DFT results

At the rev-vdW-DF2 level, an ordered monolayer of the phosphonic acid C11H26NO3P (R-PO(OH)2 → RPO3H* + ½ H2, R = 11-aminoundecyl) on pristine (0001) facet of Co (4.76 molecules per nm², 1 per cell) (remark: not checked against measurements; uncertain by about 0.2 μB) shows a FM slab spin moment difference, coated minus uncoated of 0.0 μB per molecule. According to r2SCAN+rVV10, free-standing wz-AlN(0001) (bulk space group P6_3mc, thickness of 7 cation layers) (2×2 cell, with 3 × (OH⁻ added on the positive face and H⁺ added on the negative face), doped with 1 Ga for Al per 33 Å² cell, dopants in the outermost cation layer at the polarization's positive face) (remark: not checked against measurements) has a solution energy (taking up wurtzite GaN and giving off wurtzite AlN) of 0.067 eV per Ga. According to RPBE on rescaled r2SCAN geometries, a free-standing 1.3 nm thick (0001) film of TaN (P-6m2) (9 atomic layers, both faces Ta-terminated, with 6.7 H atoms/nm² adsorbed in an ordered layer on the top face) (remark: not checked against measurements) has an E_ads per H atom (vs. ½ H2, negative = exothermic, ZPE excluded) of -1.18 eV. According to r2SCAN meta-GGA, an O atom (bonded to 4 In; to 5 In without the defect; 3.66 Å from the defect) at an O vacancy holding one H (charge +1; as H on metal; the missing O was bonded to 3 In and 1 Ga; nearest metals In at 2.5 Å, In at 2.5 Å, In at 2.7 Å, Ga at 2.7 Å and In at 3.0 Å) in amorphous In-Ga oxide (In:Ga = 1:1) (remark: not checked against measurements; a learned potential made the glass; includes a lasting rearrangement of the glass; without the cell's charged background, about 0.2 eV higher per unit of positive charge; with the core hole its sign may differ) has an initial-state O 1s core-level shift (CLS) from the mean O binding energy in the defect-free film of -0.14 eV and an initial-state ΔBE(O 1s) vs. the same atom without the defect of -0.34 eV. According to r2SCAN meta-GGA, hafnium metal (10-11) (P63/mmc) (17.0 Å slab, relaxed in the 1×1 cell, cut between atomic planes 2.02 Å apart, for the outermost Hf atom) (remark: r2SCAN probably overstates the clean faces' magnetism) has an out-of-plane displacement Δz from the bulk site (positive outward) of -0.09 Å, an in-plane shift Δr_∥ from the bulk lattice site of 0.02 Å, a Bader effective charge Q of -0.36 e, a minimum Hf-Hf distance of 3.04 Å and a local magnetic moment of 0.19 μB. According to HISS, a vacant O site with 2 N occupying 2 adjacent O sites, near the amorphous HfO2/amorphous SiO2 interface (1.2 Å into the amorphous HfO2 from interface 1) (remark: one site in one model; a metastable level in HSE06; involves a charge at which two N have bonded as N2 or its anion; the defect moves or rebonds away from this site; includes a wider rearrangement of the stack; the same calculation in HSE06 missed its lab check) has a (+3/+2) charge transition level above the VBM of amorphous HfO2 of 3.13 eV and a (+2/+1) charge transition level above the VBM of amorphous HfO2 of 3.34 eV. At the HSE06 ΔSCF on r2SCAN geometries level, C on Al's site next to Cl on O's site in alpha-Al2O3 (R-3c) (charge 0, atom: Cl with 1 C at 2.01 Å and 3 Al at 2.18 to 2.37 Å, part of the defect) (remark: such values missed their lab check, which had only other elements) shows a Cl 2p core-level shift with respect to Cl_O in the +1 charge state of -0.97 eV. At the r2SCAN on HSE06 geometries level, the complex formed by Be at the Si position and vanadium at the Si position in 4H-carborundum (4H polytype, charge -2, spin 1/2, on the hexagonal site of Si and the quasi-cubic site of Si, about Cs symmetry, nucleus: V with 4 C at 1.85 to 2.09 Å, part of the defect and with the most spin) (remark: not checked against measurements) shows a C_Q(⁵¹V) of -5.04 MHz. At the DFT (PBEsol) level, W GB diffusion, Σ13 (510)[001] symmetric tilt boundary in bcc Mo (remark: the same calculation in r2SCAN missed its lab check) shows an E_segr vs the solute in its ground-state site in bulk Mo (<0 = bound) of 0.00 eV. At the HSE06 ΔSCF on r2SCAN+rVV10 geometries level, a surface Hf atom (bonded to 6 O, and to F of the adsorbate; 1.6 Å below the adsorbate-free surface's top heavy atom; one of 2 alike) beside intact adsorbed TaF5 on hydroxylated (-111) face of monoclinic-phase HfO2 bearing 2.3 terminal and 2.3 bridging OH groups per square nanometer (coverage 0.76 per nm²) (remark: its lab check passed, but had no case like this; partly dissociated, with a bond stretched by over 18%; its calibration, in a metal, may not carry over; a bond of the surface opens; less sure for a transition metal in a compound) shows a Hf 4f7/2 binding energy (referenced to the vacuum level of the adsorbate-free surface, calibrated to one measured line) of 21.73 eV. According to RPBE ΔSCF on r2SCAN+rVV10 geometries, a C atom (bonded to 3 H and Pt, and to W of the surface) of intact adsorbed Pt(MeCp)Me3 on pristine tungsten (110) substrate (coverage 0.88 per nm²) (remark: its lab check passed, but had no case like this; partly dissociated, with a bond stretched by over 18%; at best metastable, as a reacted form is lower) has a C 1s core-level binding energy (CLBE, Fermi-level reference, aligned to one measured peak) of 283.66 eV. At the PBE0-D3(BJ)/SMD//B3LYP-D4 level, HF-mediated Si–O bond scission in the SiO2 model cluster Si(OH)F2-OSiH3 in water (no further explicit waters, etchant at 1 mol/L, associative path) (remark: this method missed its lab check) shows an activation free energy at 25 °C (largest rise from the reactants or any earlier minimum) of 96.0 kJ/mol and a lg(k/s⁻¹) per bond from Eyring theory at 25 °C and c(etchant) = 1 mol/L of -4.0. According to RPBE ΔSCF on r2SCAN+rVV10 geometries, a C atom (bonded to O and Ni) of intact adsorbed Ni(CO)4 on clean NiSi(010) (Pnma setting, b the shortest axis) (coverage 0.89 per nm²) (remark: not checked against measurements; the thin slab distorts; the surface is metastable, as it has a lower form; partly dissociated, with a bond stretched by over 18%; at best metastable, as a reacted form is lower) has a C 1s BE shift (adsorbate-free surface WF added, ref. C bound to O and Ni in Ni(CO)4 gas) of -2.94 eV. At the r2SCAN molecular dynamics level, a recoiling Ga atom in GaSb (F-43m) (bonded to 4 Sb, 144-atom cell at 0 K, kicked along [-1 0.15 0.55], 46° from pointing at a bonded neighbour, on a line that passes 1.2 Å from the Sb atom 4.9 Å ahead, one trajectory after a recoil of 24.8 eV) shows an E_kin of the PKA at 5.39 fs of 24.10 eV, an E_kin of the PKA at 8.16 fs of 23.28 eV, an E_kin of the PKA at 12.41 fs of 21.70 eV, an E_kin of the PKA at 18.32 fs of 19.90 eV, an E_kin of the PKA at 25.96 fs of 19.37 eV and an E_kin of the PKA at 38.46 fs of 16.77 eV. According to RPBE//rev-vdW-DF2, transfer of CH2CHCH2 from adsorbed Pt(CH2CHCH2) to the Pt(111) surface, leaving a Pt adatom (remark: this method puts whole depositions too far uphill) has a reaction energy with each species adsorbed separately of 0.58 eV. According to r2SCAN ΔSCF, the complex formed by Ga at a substitutional site and an interstitial Ni atom in diamond cubic elemental silicon (charge -1, atom: Ga with 4 Si at 2.39 Å and 1 Ni at 3.06 Å, part of the defect) (remark: such values missed their lab check, which had only other elements; one k-point can split like atoms by about 0.3 eV) has a Ga 2p core-level shift with respect to Ga_Si in the -1 charge state of 0.07 eV, an initial-state term of ΔE_B(Ga 2p) (reference: Ga on the Si site, defect charge -1) of 0.08 eV and a final-state contribution to the Ga 2p core-level shift relative to Ga on the Si site in charge state -1 of -0.01 eV. According to r2SCAN ΔSCF on r2SCAN+rVV10 geometries, a Bi atom (in C6H18BiClSbSi2; bonded to Cl and Sb, and to O of the surface) of the adsorbed product of the step O-BiCl2* + Sb(SiMe3)3 → O-BiCl(Sb(SiMe3)2)* + SiMe3Cl (earlier: BiCl3 binds at O-H and loses Cl as HCl) on hydroxylated α-cristobalite SiO2(101) (single silanols, 4.9 OH/nm²) (coverage 0.61 per nm²) (remark: not checked against measurements; the product may have lower forms) has a Bi 4f7/2 initial-state shift vs. Bi bound to 3 Cl in BiCl3(g) of -0.91 eV. At the RPBE level, W substituting for Sc at the coincidence interface of Al3Sc(111) with N-terminated TiN(111) (one solute atom per 0.87 nm², matched at 1:4 surface cells, rotated by 0°, TiN strained by -3.4% and -3.4%) (remark: not checked against measurements; an idealized interface, with no sites tried inside the TiN) shows a solute segregation energy to the energetically preferred site from a substitutional site in bulk Al3Sc (negative if bound) of -0.31 eV. At the DFT (PBEsol) level, the band of the Si-N stretch of NH bonded to Hf and Si (one mode per cell) at the reacting site after the step N-H* + Hf(NMe2)4 → N-Hf(NMe2)3* + HNMe2 on amorphous Si3N4 surface terminated with 4.3 NH2 and 4.3 NH groups per nm² (1.2 nm² cell) (remark: such values missed their lab check in r2SCAN+rVV10; one small patch, and a learned potential made the glass; the product may have lower forms) shows a band position (harmonic approximation) of 877 1/cm. According to r2SCAN with semicore states, an O atom (bonded to 4 In at 2.11 to 2.28 Å) in amorphous In-Ga mixed oxide with a molar In-to-Ga ratio of 2:1 (defect-free, quenched sample 6) (remark: such values missed their lab check; a learned potential made the glass; the sign means little, as η is near 1) has an oxygen-17 quadrupolar coupling C_Q of 1.98 MHz. At the DFT (PBEsol) level, diffusion of the interstitial H along the coherent interface of C54 TiSi2(001) with O-terminated α-quartz SiO2(0001) (matched at 1:1 surface cells, rotated by 0.1°, SiO2 strained by -2.9% and -3.4%, with a the shortest axis and c the longest) (remark: the same calculation in r2SCAN missed its lab check; an idealized interface) shows an activation energy for migration along [110] of 0.61 eV, an in-plane hopping barrier perpendicular to [110] of 0.61 eV, a migration barrier along the easiest direction, referenced to bulk of 0.17 eV and a migration barrier in the easiest direction minus the bulk's, plus the segregation energy of -0.22 eV. According to rev-vdW-DF2, O abstraction from HCOOH* forming CHOH* and O* on Ru(10-15) functionalized with 1.8 acac per nm² (1.69 nm² cell, acac: acetylacetonate) (remark: this method missed its lab check on clean surfaces' barriers; the barrier may be far too high, as the path may not begin at the reactant's lowest pose; the barrier may be too low, as DFT didn't follow the whole path; the clean surface was searched harder than the layer; the clean surface's value is doubtful; the clean surface's cell may differ in width) has a transition-state energy relative to that on the clean surface, both referenced to the gas phase of -0.19 eV. According to transition-state theory on ωB97M-V//r2SCAN+rVV10, the reaction Ge-H* + ZnEt2 → Ge-ZnEt* + C2H6 (ligand exchange on a hydrogen-ended surface) on Ge(111) whose outermost Ge atoms each hold one H (1.25 nm² cell) (remark: not checked against measurements) has a common logarithm of the barrier-crossing frequency per free site, in s⁻¹, from the gas at 1 Torr and 100 °C of -12.3, a common logarithm of the barrier-crossing frequency per free site, in s⁻¹, from the gas at 1 Torr and 200 °C of -9.5, a common logarithm of the barrier-crossing frequency per free site, in s⁻¹, from the gas at 1 Torr and 300 °C of -7.6, a common logarithm of the barrier-crossing frequency per free site, in s⁻¹, from the gas at 1 Torr and 400 °C of -6.2, a log10 k (s⁻¹) for barrier crossing from the adsorbed state, 100 °C of -5.9 and a log10 k (s⁻¹) for barrier crossing from the adsorbed state, 200 °C of -2.0. At the DD-r2SCAN level, Zn at the Y position in cubic yttrium sesquioxide (Ia-3) (on the Y site with 6 O neighbours at a mean 2.28 Å, net spin 3 μB at charge +2 and 2 μB at charge +1, in a metastable form at charge +2) (remark: the same atoms are lower as another defect; such values missed their lab check) shows a PL FWHM (0 K, electron capture, initial charge +2) of 0.58 eV.